We ran ωB97M-V//r2SCAN+rVV10 on the reaction Hf* + 4 F* + 2 HBr(g) → Hf vacancy + HfF2Br2(g) + 2 HF(g) at a top Hf atom (originally bonded to 6 F) on (100) HfF4 surface (1.52 nm² surface cell) (remark: r2SCAN+rVV10 missed its lab check on which materials etch) and found that its total reaction energy per atom removed is 4.05 eV.
When the reaction O-H* + Hf(NMe2)4 → O-Hf(NMe2)3* + HNMe2 (Hf(NMe2)4 = tetrakis(dimethylamido)hafnium) at a full inhibitor layer of (dimethylamino)trimethylsilane (bound by SiMe3(NMe2) + H* → SiC3H9* + C2H7N; 2.7 per nm²) on amorphous Al2O3 with 7.2 OH per nm² (1.11 nm² cell) is calculated with r2SCAN+rVV10 (remark: one patch of a glass that a learned potential made; the slab has a lower form), the interatomic distance between the reacting hydrogen and nitrogen atoms at the transition state is 1.32 Å, the interatomic distance between the reacting hafnium and oxygen atoms at the transition state is 2.40 Å, the interatomic distance between the reacting oxygen and hydrogen atoms at the transition state is 1.18 Å and the interatomic distance between the reacting hafnium and nitrogen atoms at the transition state is 2.26 Å.
When the gas-phase ion-pair formation e⁻ + ReO2(NH2) → ReO2⁻ + NH2⁺ + e⁻ is calculated with r2SCAN-D4//ωB97X-D3(BJ) (remark: not checked against measurements), the E_th (thermochemical, 0 K) is 13.39 eV.
When the fourth transition state in the aqueous cleavage of the Si-N bond of Si(NHSiH3)(OH)2-NHSiH3 (a cluster model of silicon nitride) by water (helped by H3PO4) (3 further explicit waters, etchant at 1 mol/L, associative path; at this point: Si-N breaks) is calculated with ωB97M-V/SMD//B3LYP-D4, the Si(central)–N(leaving) Wiberg index is 0.16, the IAO partial charge of the central Si is 1.87 e and the IAO charge on the leaving N is -0.99 e.
We ran RPBE//rev-vdW-DF2 on N(CH3)3(ads) → CH3N(CH2)CH3(ads) + H(ads) on Al-terminated θ-phase CuAl2(001) (remark: not checked against measurements) and found that its surface reaction energy ΔE, each adsorbate in its own cell is 0.28 eV.
We ran DFT-r2SCAN on Au on Al's site in TiAlN2 [I41/amd] (an ordered alloy) (remark: not checked against measurements) and found that its Au impurity formation energy, referenced to bulk Au and bulk Al is 7.13 eV.
When the reaction N-H* + MoO2Cl2 → N-MoO2Cl* + HCl at a full inhibitor layer of HCOOH (bound by HCOOH + NH2* → CHO2* + NH3; 4.3 per nm²) on amorphous Si3N4 with surface densities of 4.3 NH2 and 4.3 NH per nm² (1.16 nm² supercell) is calculated with HSE06-D3(BJ)//r2SCAN+rVV10 (remark: not checked against measurements; its edge-sharing tetrahedra may be unusually reactive; one patch of a glass that a learned potential made; the separated products may be too high; the slab has a lower form), the reaction energy from the separated reactants to the separated products is -0.21 eV.
When the gas-phase ion-pair formation e⁻ + NEtMe → MeN=CH2⁺ + CH3⁻ + e⁻ (parent molecule: ethylmethylaminyl radical) is calculated with CCSD(T)//ωB97X-D3(BJ) (remark: not checked against measurements), the E_th (thermochemical, 0 K) is 9.98 eV.
When the gas-phase reaction BEtCl2 → BHCl2 + C2H4 is calculated with CCSD(T)//PBE0-D3(BJ) (remark: not checked against measurements), the ΔH_rxn at 298 K is 139.3 kJ/mol.
When the (B_Si–F_i) defect complex in c-Si (charge 0, C1 but nearly Cs symmetry, local vibrational mode: the 4th highest of 4, shared by the defect's B and F) is calculated with DFT-r2SCAN, the KE(defect F)/KE(mode) is 0.60, the KE(defect B)/KE(mode) is 0.17, the kinetic energy distribution (KED) fraction for one silicon atom 1.74 Å from the defect's fluorine is 0.10, the kinetic energy distribution (KED) fraction for one silicon atom 2.08 Å from the defect's boron is 0.04, the kinetic energy distribution (KED) fraction for one silicon atom 1.77 Å from the defect's fluorine is 0.03 and the angular deviation from ⟨111⟩ of the motion of the fluorine atom in the defect is 0 degrees.
When gaseous Ir(CO)(PF3) (name: carbonyl(trifluorophosphine)iridium) is calculated with ωB97M-V//ωB97X-D3(BJ) (remark: not checked against measurements; unsure, as CCSD(T) disagrees; includes a large, rough spin-orbit shift), the vertical electron affinity EA_v is 0.98 eV.
We ran r2SCAN ΔSCF on an O atom (neighbours In at 2.08 Å (which has 5 O), In at 2.15 Å (5 O), In at 2.15 Å (5 O), In at 2.42 Å (6 O)) in a-In-Ga-O (cation ratio In:Ga = 2:1) (no defects, quench #1) (remark: not checked against measurements; a learned potential made the glass) and found that its ΔE_B(O 1s) with respect to the pristine-film O average is -0.22 eV.
We ran ωB97M-V//ωB97X-D3(BJ) on the gas-phase dissociation InMe3(NCMe) → InMe2(NCMe) + CH3 (NCMe: acetonitrile) (remark: not checked against measurements) and found that its dissociation energy at 0 K is 2.84 eV.
We ran RPBE//rev-vdW-DF2 on the decomposition of surface-bound C2H5 to surface-bound CH3CH and hydrogen adatom on Ir(211) (remark: not checked against measurements) and found that its surface reaction energy ΔE, each adsorbate in its own cell is -0.53 eV.
We ran ωB97M-V//ωB97X-D3(BJ) on the gas-phase dissociative electron attachment e⁻ + SnMe2(iPr) → SnMe2⁻ + iPr (remark: not checked against measurements) and found that its E_th (thermochemical, 0 K) is 0.62 eV.
When a Ge_Zr center in monoclinic ZrO2 [P21/c] (charge -1, spin 1/2, about C1 symmetry, nucleus: Zr with 7 O at 2.04 to 2.28 Å, 3.65 Å from the atom with the most spin) is calculated with PBEsol on HSE06 geometries (remark: this charge is never the stable one; the isotropic part is numerically unsure by about 3 MHz; the isotropic part lacks core polarization), the ⁹¹Zr isotropic hyperfine coupling constant is -6.18 MHz.